## beta-silicon nitride (0001), film thickness 5.8 Å
optB88-vdW results
electron affinity: 4.00 eV
experiment: Si3N4 (amorphous): electron affinity = 2.1 eV

## rhombohedral GaAlN<sub>2</sub> (11-20) [R3m], film thickness 7.8 Å
PBEsol results
electron affinity: 3.76 eV

## orthorhombic TlVO<sub>3</sub> (thallium metavanadate) [Pbcm], (010) facet, film thickness 11.0 Å
PBEsol results
electron affinity: 4.15 eV

## Al<sub>2</sub>SeS, As incorporated on the Se sublattice (As<sub>Se</sub>) in a sheet, 1-in-9 replacement
PBEsol results
electron affinity: 5.11 eV

## α-cristobalite-like carbon dioxide (001), film thickness 9.9 Å
HSE06 results
electron affinity: 2.90 eV

## β-zinc diphosphide (001), film thickness 7.4 Å
HSE06@PBE results
remark: doubtful: the step to a band edge, which was taken from another method's bands, may not hold here
electron affinity: 4.75 eV

## ScAlN2 [P4/mmm], (110) surface, 4.3 Å film
PBE results
electron affinity: 2.42 eV

## monoclinic GeSi<sub>2</sub>N<sub>4</sub> (010) [P2<sub>1</sub>/m], film thickness 5.9 Å
PBE results
electron affinity: 4.59 eV

## hexagonal BP (boron phosphide) [P6<sub>3</sub>/mmc], sheet, 3 layers thick
rSCAN results
electron affinity: 5.09 eV

## tetragonal tin(II) fluoride (001), film thickness 6.1 Å
PBE results
electron affinity: 2.46 eV

## orthorhombic In<sub>3</sub>Ga<sub>2</sub>P<sub>3</sub>As<sub>2</sub> (010) [Imm2], film thickness 8.1 Å
PBE0 results
electron affinity: 3.45 eV

## Sb4Se3Te3, sheet
HSE06 results
remark: doubtful
electron affinity: 3.92 eV

## As<sub>2</sub>S<sub>3</sub> (arsenic(III) sulfide), neutral vacant S site (Va<sub>S</sub>) (site 2 of 2) in a sheet, supercell of 30 atoms
revPBE+D3(BJ) results
electron affinity: 3.73 eV

## InAlN2 [I-42d], (110) surface, 10.0 Å film
PBE0@PBE results
electron affinity: 3.74 eV

## InTaO2S2 [Cmmm], (100) surface, 6.8 Å film
PBE results
electron affinity: 6.44 eV

## trigonal Sr<sub>2</sub>PH (11-20) [P3m1], film thickness 8.8 Å
HSE06 results
electron affinity: 1.71 eV